DFT results

S-doped InSb (F-43m, 9.0×10²⁰ cm⁻³, 6.25% of Sb sites substituted), periodic array of neutral dopants, at the undoped r2SCAN+rVV10 lattice, no spin-orbit coupling by r2SCAN (remark: the same calculation in HSE06 missed its lab check; the mass is rough, as the band is strongly mixed; the sampled k-points may miss some valleys) -> electron effective mass from the plasma frequency 0.225 m₀, bare plasma energy 2.35 eV
the transition state for diffusion of O into the Al/Rh-terminated RhAl(110) surface, 1.3 O atoms/nm², between its most stable site on the surface and that up to 2.15 Å deep by rev-vdW-DF2 -> lower transverse-mode frequency of oxygen in the rigid-lattice approximation 481 cm-1, higher of the two O vibrational frequencies perpendicular to the path (host atoms fixed) 507 cm-1
amorphous In-Zn oxide (In:Zn = 1:5), Zn atom (bonded to 4 O; 2.46 Å from the defect) at interstitial H (charge +1; as a hydroxyl; nearest metals Zn at 2.4 Å, Zn at 2.4 Å, Zn at 2.5 Å, In at 2.7 Å and Zn at 2.7 Å) by LAK on r²SCAN geometries (remark: such values missed their lab check; a learned potential made the glass) -> ⁶⁷Zn quadrupole coupling constant (C_Q) -13.6 MHz
4H-SiC, C_Si-S_C, 4H polytype, charge +1, spin 1/2, on the hexagonal site of C and the quasi-cubic site of Si, about Cs symmetry, nucleus: C with 4 Si at 1.88 to 1.90 Å, 4.38 Å from the atom with the most spin by r²SCAN on HSE06 geometries -> spin-up minus spin-down electron count in the atom's Voronoi cell 0.015 electrons
PtSSe/PtS2 stack with the upper layer slid 5/12 of the long diagonal away from AbC CbA stacking, PtSSe uppermost in Se-Pt-S order from the bottom, sites lettered from the bottom, anions in capitals, strained to a common lattice, AbC AcB is at 1/3 by r²SCAN+rVV10 (remark: not checked against measurements) -> relative stacking energy (AbC AcB set to zero) 14.42 meV per unit cell, vdW gap d_vdW (atomic plane to atomic plane) 3.058 Å, potential step ΔV (upper minus lower vacuum) -521.8 mV
Si, point defect Te_Si, neutral by r²SCAN + T-matrix and Boltzmann transport (remark: this method missed its lab check; rough, as its electronic state depends on the k-points; sensitive to a small gap between the defect's levels) -> critical defect density nc for a 10% loss of lattice thermal conductivity (LTC) at room temperature 1.9e+18 per cm³, critical defect density nc for a 50% loss of lattice thermal conductivity (LTC) at room temperature 4e+19 per cm³
hydroxylated (-111) surface of monoclinic HfO2 with 2.3 terminal and 2.3 bridging OH groups per nm², O atom (in C8H18HfO2; bonded to C and Hf, and to Hf of the surface) of the adsorbed product of the step O-H* + O-Hf(OtBu)3* → (O)2Hf(OtBu)2* + tBuOH (earlier: Hf(OtBu)4 binds at O-H and loses OtBu as tBuOH), coverage 0.76 per nm² by r²SCAN ΔSCF on r²SCAN+rVV10 geometries (remark: not checked against measurements; the product may have lower forms) -> core-level O 1s binding-energy shift (relative to O bonded to C and Hf in gaseous Hf(OtBu)4) -0.28 eV, initial-state part of the O 1s shift (relative to O bonded to C and Hf in gaseous Hf(OtBu)4) 0.78 eV, final-state (screening) part of the O 1s shift (relative to O bonded to C and Hf in gaseous Hf(OtBu)4) -1.06 eV
tetragonal P42/nmc ZrO2 with Mg and Ta substituting 6.25% and 12.5% of the cations, respectively, stress-free, one quasi-random Zr26Ta4Mg2O64 cell by LDA (remark: not checked against measurements) -> mean high-frequency relative permittivity 5.55
AbC/AbC-stacked ZrSSe over SnS2 (Se, Zr and S planes from the bottom up), sites lettered from the bottom, anions in capitals, strained to a common lattice by optB86b-vdW (remark: not checked against measurements) -> potential step ΔV (upper minus lower vacuum) 68.6 mV, rigid-layer shear mode frequency 20.9 cm-1, wavenumber of the rigid-layer breathing mode 34.4 cm-1
hydroxylated β-Ga2O3(010), with 5.8 terminal OH and 5.8 bridging OH per nm², surface O atom (bonded to 2 H and Ga; donating an H bond to Cl; 0.2 Å below the adsorbate-free surface's top heavy atom) beside reacted HCl (split into Cl (on Ga) and H (on O)), coverage 0.73 per nm² by r²SCAN+rVV10 (remark: other products may be lower) -> shortest O–H bond 0.97 Å, longest O-H bond distance 0.99 Å, bond length d(O-Ga) 2.05 Å, H···Cl distance as donor D in D–H···Cl 2.22 Å
reaction Ir(MeCp)(chd)* → Ir(chd)* + (MeCp)* on Ir(211) precovered with 7.7 CO per nm², 1.82 nm² cell, chd: 1,3-cyclohexadiene by r²SCAN+rVV10//rev-vdW-DF2 (remark: the same calculation in rev-vdW-DF2 missed its lab check on clean surfaces' barriers; it binds differently on the clean surface) -> change in transition-state energy from the clean surface, with both energies relative to the gas 2.49 eV
Co in P63/mmc, in shear on (0001) along [1-100], other stresses relaxed by PBEsol -> ρv² of the slowest elastic wave under 8.8% shear strain 30.6 GPa
β-Si3N4(0001) with surface densities of 6.0 nm⁻² for NH2 and 6.0 nm⁻² for NH, band of the N-H stretch of hydrogen-bonded NH bonded to two Si (the lower in wavenumber of 2 such; one mode per cell) at the reacting site before the step N-H* + N-Hf(NH2)3* → (N)2Hf(NH2)2* + NH3 (earlier: HfCl4 binds at N-H and loses Cl as HCl, then NH3 replaces the grafted group's Cl with NH2, releasing HCl (three times)), 1.5 nm² cell by PBEsol (remark: such values missed their lab check in r2SCAN+rVV10) -> harmonic vibrational wavenumber ν̃ 2871 cm-1
isolated SnO2(001) slab of 6 cation planes built from the α-PbO2-like Pbcn phase, indexed on a 4.7 × 5.7 × 5.2 Å cell, 2×1 cell, with 3 HF taken up on each face per 54 Å² cell by r²SCAN+rVV10 (remark: not checked against measurements; sensitive to the arrangement of H; the k-mesh can miss a band edge) -> mean IE of the two faces 8.31 eV, electron affinity referenced to the mean vacuum level of the two surfaces 6.59 eV, calculated band gap Eg (counting any surface states) 1.7 eV
bare Pt(111), C atom (in C2H5Ga; bonded to 3 H and C) of reacted GaEt3 (split into C2H5Ga (on Pt) and 2 × C2H5 (on Pt)), coverage 0.94 per nm² by r²SCAN ΔSCF on r²SCAN+rVV10 geometries (remark: its lab check passed, but had no case like this; other products may be lower; a charge-transfer final state, so the main line may lie higher) -> binding energy of the C 1s photoemission line (zero at the Fermi level, calibrated using one measured line) 284.48 eV
alpha-quartz SiO2 in P3221, S on O's site next to interstitial H, net spin 0 μB at charge +1 and 1 μB at charge 0, in a metastable form at charge 0 by DD-r²SCAN (remark: a lower electronic state was found; one charge is never the lowest (negative U); such values missed their lab check) -> structural relaxation energy of the q = +1 state from the atomic positions of the q = 0 state 4.72 eV, structural relaxation energy of the q = 0 state from the atomic positions of the q = +1 state 2.34 eV
reaction [TaO(C6H4O2)(OH)2(H2O)]⁻(aq) ⇌ [TaO(C6H4O2)(OH)3]²⁻(aq) + H⁺(aq), ligand, in any protonation state: catecholate by PBE0-D3(BJ)/SMD//B3LYP-D4 with 12 explicit outer waters (remark: the same calculation in ωB97M-V/SMD missed its lab check; the method's mean absolute error on like measurements is 2.2 log units) -> pK_a at 25 °C 6.9
the reaction Ru(CH2CHCHCH2)(PhEt)* → Ru(CH2CHCHCH)(PhEt)* + H* on Ru(10-15) precovered with 1.2 PhEt per nm², 1.69 nm² cell, PhEt: ethylbenzene by harmonic transition-state theory on RPBE//rev-vdW-DF2 (remark: may be too fast, as any rise to the separated fragments isn't counted) -> base-10 logarithm of the reaction probability per incident gas molecule at 300 °C, if not blocked by the layer 0.0
GaN, Li_Ga-Sc_Ga, net spin 1 μB at charge -1 and 0 μB at charge -2 by DD-r²SCAN (remark: such values missed their lab check) -> structural relaxation energy of the q = -1 state from the atomic positions of the q = -2 state 0.63 eV, Huang–Rhys S of the final charge state -1 after a vertical transition at the geometry of charge state -2 15, effective harmonic phonon energy of the q = -1 potential energy curve in the -1/-2 configuration coordinate diagram 37 meV, structural relaxation energy of the q = -2 state from the atomic positions of the q = -1 state 0.81 eV, Huang–Rhys S of the final charge state -2 after a vertical transition at the geometry of charge state -1 17, effective harmonic phonon energy of the q = -2 potential energy curve in the -1/-2 configuration coordinate diagram 44 meV
rutile TiO2, Mg_Ti-V_O, charge +1, spin 1/2, about C1 symmetry, nucleus: O with 2 Ti at 1.99 to 2.24 Å and 1 Mg at 2.00 Å, with the most spin by DD-PBE0 on HSE06 geometries (remark: this charge is never the stable one) -> ¹⁷O hyperfine coupling (Axx + Ayy + Azz)/3 -40.2 MHz, A_dip(¹⁷O) (A∥ = A_iso + 2A_dip) -120 MHz, nuclear quadrupole coupling constant of ¹⁷O -12.5 MHz, spin-up minus spin-down electron count in the atom's Voronoi cell 0.797 electrons
α-Al2O3 in R-3c, Ca on Al's site next to Ca on Al's site, charge -1, spin 1/2, about C1 symmetry, nucleus: Al with 6 O at 1.84 to 1.99 Å, 1.85 Å from the atom with the most spin by PBEsol on HSE06 geometries (remark: the isotropic part lacks core polarization) -> ²⁷Al Fermi contact coupling A_iso -10.1 MHz, ²⁷Al anisotropic hyperfine constant b (A∥ = a + 2b) 0.86 MHz
O vacancy with added H near the Al2O3/GaN(0001) interface, 1.1 Å into the amorphous Al2O3 from interface 1, the Ga face, (0001), of GaN against Al2O3 by r2SCAN (remark: one site in one model; the passivant doesn't stay bonded at the defect; includes a wider rearrangement of the stack; the same calculation in HSE06 missed its lab check) -> (+3/+1) charge transition level above the VBM of GaN 0.67 eV
rutile TiO2 with 1 Ga for Ti and 1 V for Ti in 16 formula units, lowest arrangement found, stress-free, space group Cm, the ideal rutile cell's axes a ≤ b, single domain at 0 K and fixed strain by LDA (remark: the same calculation in r2SCAN+rVV10 missed its lab check; the cell is polar, so this may be a frozen ferroelectric's response; undoped rutile TiO2 comes out much too soft) -> mean static dielectric constant ε0 153, static relative permittivity along the a axis 142, static dielectric constant along b 142, static dielectric constant along c 174
gas-phase ligand exchange Rh(hfac)(CO)2 + Si2H6 → RhH(CO)2 + CF3C(O)CHC(CF3)OSiH2SiH3, hfac: hexafluoroacetylacetonate by r²SCAN-D4//ωB97X-D3(BJ) (remark: not checked against measurements) -> TS enthalpy at 298 K relative to separated reactants (singlet pathway, step 1 of 2) 46.6 kJ/mol